skippenite (Bi₂Se₂Te), ε_biax = +1.5% in the (0001) plane, all other strains zero by r2SCAN+D3(BJ) -> lowest optical phonon frequency at Γ (imaginary shown as negative) 40.26 1/cm
ZrAu₄ (space group I4/m) by GGA-PBEsol -> DOS near EF (about ±0.4 eV) 0.425 states/eV per atom, ω_max(Γ) of the simulation cell 187.7 1/cm
Co₂Al₂Si (space group P3̄m1) by GGA-PBEsol -> lowest optical phonon frequency at Γ (imaginary shown as negative) 229.4 1/cm
NbOClBr₂ (space group C2) by rVV10 (remark: without LO-TO splitting) -> highest optical phonon frequency at Γ 593 1/cm
MoN2 (space group P63/mmc) by DD-RSH-CAM -> calculated bandgap 1.41 eV
Sr6AsN (space group C2/m) by HSE06 hybrid DFT -> lowest optical phonon frequency at Γ (imaginary shown as negative) 53.31 1/cm
Nb2CoPd3 (space group C2) by PET-OMat-S (machine-learned potential) -> Hill-averaged shear modulus GH 60.95 GPa, VRH Young's modulus 163.8 GPa, ω_max(Γ) of the simulation cell 236.3 1/cm, mixing energy relative to NbPd₂ and NbCo₂ in the Immm structure 54.60 meV atom⁻¹, Poisson's ratio (Hill) 0.344, polycrystalline longitudinal elastic wave velocity vl 5.024 km/s
In₄P₂AsSb (space group P3m1) by DFT-LDA -> Hill-averaged shear modulus GH 26.42 GPa, VRH Young's modulus 69.04 GPa, elastic tensor component C11 96.01 GPa, elastic tensor component C12 46.08 GPa, elastic tensor component C13 33.76 GPa, elastic tensor component C33 117.0 GPa